Computed values

r²SCAN+rVV10 predicts that a surface Hf atom (bonded to 6 O, and to F of the adsorbate; 0.9 Å below the adsorbate-free surface's top heavy atom; one of 3 alike) beside reacted SF4 (split into F3S (on Hf and O) and F (on Hf)) on bare monoclinic HfO2(-111) (coverage 0.76 per nm²) (remark: other products may be lower) has a shortest Hf–O bond length of 1.99 Å, a longest Hf–O bond length of 2.53 Å and a length of the Hf-F bond to the adsorbed species of 2.25 Å.